## α-Al<sub>2</sub>O<sub>3</sub> [R-3c, no. 167], Vac<sub>O</sub>-N<sub>O</sub> complex, charge 0, spin 1/2, about C1 symmetry, nucleus: Al with 5 O at 1.84 to 1.94 Å, 3.39 Å from the atom with the most spin
r²SCAN on HSE06 geometries results
²⁷Al C<sub>Q</sub>: 6.57 MHz
Voronoi spin population of the atom: 0.226 electrons

## wurtzite AlN [P63mc], As on N's site, charge +2, spin 1, about Cs symmetry, nucleus: Al with 4 N at 1.85 to 2.15 Å, 1 As at 2.49 Å and 3 Al at 2.62 Å, 2.49 Å from the atom with the most spin
HSE06 hybrid DFT results
²⁷Al C<sub>Q</sub>: 16.1 MHz
nuclear quadrupole coupling asymmetry η: 0.08
Voronoi spin population of the atom: 0.044 electrons
atomic s spin population ρ<sub>s</sub> (PAW sphere): -0.004 electrons
p-projected spin magnetization within the atom's PAW sphere: 0.004 electrons
N<sub>d</sub>↑ − N<sub>d</sub>↓ in the atom's PAW sphere: 0.013 electrons

## cubic diamond (C), Al<sub>C</sub>, charge +1, spin 1, about C3v symmetry, nucleus: Al with 4 C at 1.76 to 1.81 Å, part of the defect, 1.81 Å from the atom with the most spin
PBEsol on HSE06 geometries results
remark: probably depends on the cell's size
²⁷Al C<sub>Q</sub>: -15.2 MHz
Voronoi spin population of the atom: 0.091 electrons

## Si, O<sub>i</sub>-Al<sub>Si</sub> complex, charge 0, spin 1/2, about Cs symmetry, nucleus: Al with 1 O at 1.69 Å and 3 Si at 2.39 to 2.55 Å, part of the defect, 2.55 Å from the atom with the most spin
PBEsol on HSE06 geometries results
remark: this charge is never the stable one; probably depends on the cell's size; sensitive to the k-mesh
²⁷Al C<sub>Q</sub>: 11.6 MHz
Voronoi spin population of the atom: 0.066 electrons